DFT results

Calculations on neutral antisite vanadium on the iridium sublattice in V7Ir (I4/mmm) (32-atom host supercell, V-rich regime) with r2SCAN meta-GGA yield a ΔEf of -0.07 eV. With r2SCAN meta-GGA, we obtain for a neutral N interstitial in Ti4SnN2O (P-6m2) (32-atom cell, from the pure elements) a ΔEf of 1.06 eV. With r2SCAN+D3(BJ), we obtain for the point defect V(F)^{×} (site 5 of 6) in BaRh2F12 (P-1) (30-atom host supercell, chemical potentials taken from the elemental phases) a ΔEf of 2.80 eV. With r2SCAN meta-GGA, we obtain for the point defect V(Pt)^{×} (4-fold site) in Sr2Pt3PdAl4 (P-4m2) (30-atom host supercell, chemical potentials taken from the elemental phases) a ΔEf of 2.55 eV. Calculations on the point defect V(Y)^{×} (next to 2 As, 1 Ga and 3 Se) in Y6GaAs2Se3 (C2/m) (36-atom host supercell, chemical potentials taken from the elemental phases) with DFT-LDA (remark: doubtful: it includes the strain energy of another functional's geometry) yield a ΔEf of 3.71 eV. Calculations on the point defect V(S)^{×} in RbEuS2O8 (C2/c) (48-atom host supercell, chemical potentials taken from the elemental phases) with r2SCAN meta-GGA yield a ΔEf of 10.17 eV. Calculations on the point defect V(Hg)^{×} in CsNaHgTe2 (C2/m) (30-atom host supercell, chemical potentials taken from the elemental phases) with SevenNet-0 (machine-learned potential) (remark: doubtful: the cell, or its vacuum, may be too small for this result) yield a ΔEf of 1.75 eV. With HSE06 hybrid DFT, we obtain for the point defect V(Ti)^{×} (site 4 of 4) in Ti2CuAl (P3m1) (32-atom host supercell, chemical potentials taken from the elemental phases) (remark: doubtful: it includes the strain energy of another functional's geometry) a ΔEf of 1.26 eV. Calculations on the point defect V(S)^{×} (site 2 of 3) in Sc8P3S4 (C2/m) (30-atom host supercell, chemical potentials taken from the elemental phases) with DFT-LDA (remark: doubtful: it includes the strain energy of another functional's geometry) yield a ΔEf of 5.44 eV. With r2SCAN meta-GGA, we obtain for a neutral Zn-on-Ga antisite (5-fold site) in Sr2Zn4Ga3Ge (C222) (30-atom cell, from the pure elements) a ΔEf of 0.50 eV. With HSE06 hybrid DFT, we obtain for the point defect As(i)^{×} in Ni5GeAs (P4/mmm) (28-atom host supercell, chemical potentials taken from the elemental phases) (remark: doubtful: it includes the strain energy of another functional's geometry) a ΔEf of 2.48 eV. With GGA-PBEsol, we obtain for the point defect Ga(Ru)^{×} in TaRuCoGa (F-43m) (32-atom host supercell, chemical potentials taken from the elemental phases) a ΔEf of 1.75 eV.